Simulation summary

We ran transition-state theory on r2SCAN+rVV10 on the etch step (*Si)2(*SiH)SiH + HCl(g) → (*Si)2SiHCl + *SiH2 (HCl breaking the Si-Si dimer bond; doped with P; P in place of a subsurface Si, two bonds from the site) on Si(100)(2×1) with two H atoms per dimer (one on each Si) (periodic slab with a lateral area of 1.18 nm²) (remark: this method missed its lab check on barriers; a state is metallic, and so sensitive to the k-mesh; for very heavy doping, and the dopant's effect is uncertain by about 0.1 eV) and found that its log10 of the rate of crossing the barrier in s⁻¹ (from the gas at 1 Torr, per free site, 25 °C) is -13.3, its log10 of the rate of crossing the barrier in s⁻¹ (from the gas at 1 Torr, per free site, 250 °C) is -5.9, its log10 of the rate of crossing the barrier in s⁻¹ (from the gas at 1 Torr, per free site, 600 °C) is -1.8 and its log10 of the rate constant of crossing the barrier in s⁻¹ (from the adsorbed state, 25 °C) is -6.7.